Calculated properties

Task: estimate the r2SCAN+rVV10 result for the ligand transfer F* + SiCl3(CH3) → Cl* + SiFCl2(CH3), which hands Cl to a top Hf atom (originally bonded to 6 F) on HfF4(100) (1.52 nm² cell).
Answer: Bader charge of the reacting Hf atom at the transition state 2.89 e, Bader charge of the reacting F atom at the transition state -0.81 e, Bader charge of the reacting Si atom at the transition state 2.94 e and Bader charge of the reacting Cl atom at the transition state -0.65 e